Crystal	Theory	Remark	Result
Nb3Te(110)/MgO(100)	r²SCAN+rVV10	this method failed a lab check: work of separation	separation work 1.59 J/m²
GeAsSe(001)/monoclinic HfZrO4(001) [ferroelectric hafnia (100)]	r²SCAN+rVV10	-	separation work 0.49 J/m²; shortest film–substrate distance 2.94 Å; interface dipole (ID) -0.87 eV
CuBr(110)/MgSiAs2(110)	r²SCAN+rVV10	-	separation work 0.61 J/m²; shortest cross-interface distance d_min 2.28 Å; interfacial dipole step Δ_dip 0.63 eV
Zn(0001) on Ta-ended TaB2(0001)	r²SCAN+rVV10	-	ideal work of separation (W_sep) 3.41 J/m²; work of adhesion (capped at twice the metal surface energy) 1.15 J/m²; wetting angle θ 0 °; interfacial separation 2.04 Å
Co(0001) on SnO2-ended BaSnO3(001)	r²SCAN+rVV10	this method failed a lab check: a work of adhesion's change between two substrates	ideal work of separation (W_sep) 1.88 J/m²; work of adhesion (capped at twice the metal surface energy) 1.88 J/m²; wetting angle θ 105 °
P63/mmc Mg(10-10) on Ia-3 Dy2O3(110)	r²SCAN+rVV10	this method failed a lab check: work of separation	separation work 1.29 J/m²
NiSi2(110)/Ir2Si(010)	r²SCAN+rVV10	-	separation work 3.72 J/m²; shortest film–substrate distance 2.34 Å; Φ(film) − Φ(substrate) -0.52 eV
HfSi2(010)/SnO(001)	r²SCAN+rVV10	this method failed a lab check: work of separation	separation work 1.61 J/m²